DFT results

formula	symmetry	case	method	remark	γ_surf [J m⁻²]	observed
bcc elemental chromium	-	(111) surface plane, t_film = 4.1 Å	PET-MAD-S 1.6 (machine-learned potential)	-	3.79	Cr (bcc, Im-3m): mean surface energy 2.2 J/m²
MnZnOTe	P3m1	(11-20) surface plane, t_film = 7.8 Å	PBE	-	-0.23	-
D022 CrNi3	-	(100) surface plane, t_film = 5.2 Å	PBEsol	not the ground state	2.89	-
HfTaC2	R-3m	(11-20) surface plane, t_film = 6.3 Å	SevenNet-0 (machine-learned potential)	-	2.93	-
ordered PbSe0.6Te0.4	C2/m	(100) surface plane, t_film = 12.9 Å	PBE	-	0.33	-
WMoN	I-4m2	(100) surface plane, t_film = 8.5 Å	MACE-MPA-0 (machine-learned potential)	-	1.94	-
In5As2Sb3	I-4m2	(100) surface, 4.6 Å film	PBE	-	0.31	-
TiVCo2Si2	Pmn2_1	(100) surface plane, t_film = 7.2 Å	MACE-MPA-0 (machine-learned potential)	-	2.65	-
CsNbF6	R-3	(11-20) surface, 12.0 Å film	PET-MAD-S 1.6 (machine-learned potential)	-	0.13	-
LaPd2As2	I4/mmm	(100) surface plane, t_film = 12.7 Å	RPBE	doubtful: it includes the strain energy of another functional's geometry	0.79	-
Ga3ScAl2N6	P31m	(10-10) surface plane, t_film = 14.6 Å	PBE	-	1.86	-
Cu3Al4	C2/m	(100) surface plane, t_film = 8.8 Å	PBE	-	1.02	-
Ba4Sr	I4/m	(100) surface, 16.2 Å film	PBEsol	-	0.39	-
CSi3	R3m	(11-20) surface plane, t_film = 4.9 Å	PBE	doubtful: it includes the strain energy of another functional's geometry	0.97	-
tetragonal perovskite strontium hafnium oxide	-	(100) surface plane, t_film = 5.7 Å	PBEsol	-	1.18	-
Re3Co	P6_3/mmc	(10-10) surface plane, t_film = 13.8 Å	PBE	doubtful: it includes the strain energy of another functional's geometry	3.15	-
rutile titanium(IV) oxide	-	(100) surface plane, t_film = 9.3 Å	Buckingham (force field)	-	2.10	TiO2 (rutile, P42/mnm): mean surface energy 2.2 J/m² (anhydrous surface)
RuIr	P-6m2	(11-20) surface plane, t_film = 5.4 Å	PET-OMat-S (machine-learned potential)	-	3.14	-
L11 CoPt	R-3m	(11-20) surface, 8.0 Å film	MEAM (force field)	-	2.30	-
Cs2MoTlF6	Fm-3m	(110) surface, 10.1 Å film	PET-OMat-S (machine-learned potential)	-	0.21	-
ordered AlP0.4As0.6	Imm2	(100) surface plane, t_film = 7.9 Å	PBEsol	-	0.87	-
ordered Hf0.5Zr0.5Se2	I-4m2	(100) surface plane, t_film = 5.3 Å	PBE	doubtful: it includes the strain energy of another functional's geometry	0.14	-
PtSeTe	P3m1	(11-20) surface plane, t_film = 9.8 Å	PW91	doubtful: it includes the strain energy of another functional's geometry	0.89	-
TiCrP	P-62m	(10-10) surface, 11.0 Å film	LDA	doubtful: it includes the strain energy of another functional's geometry	3.05	-
metallic silver	Fm-3m	(111) surface plane, t_film = 12.0 Å	SCC-DFTB (tight binding)	-	1.10	Ag (Fm-3m): mean surface energy 1.086 J/m²
Cu2ZrP2	P-3m1	(0001) surface plane, t_film = 18.2 Å	vdW-DF-C09	doubtful: it includes the strain energy of another functional's geometry	1.18	-
ZrPtSi	Pnma	(001) surface plane, t_film = 7.5 Å	MACE-MPA-0+D3(BJ) (machine-learned potential)	-	2.80	-
NiZnInSb	P3m1	(11-20) surface plane, t_film = 4.2 Å	SevenNet-0 (machine-learned potential)	-	0.59	-
ordered AlP0.5As0.5	R3m	(11-20) surface plane, t_film = 17.7 Å	PW91	doubtful: it includes the strain energy of another functional's geometry	0.80	-
Mn2NiAuSb2	R3m	(11-20) surface plane, t_film = 8.6 Å	PET-OMat-S (machine-learned potential)	-	0.81	-
FeB-type titanium monosilicide	-	(100) surface plane, t_film = 6.5 Å	PBE	-	2.29	-
PtPdSi2	P21/m	(010) surface, 7.2 Å film	PBEsol	doubtful: it includes the strain energy of another functional's geometry	1.75	-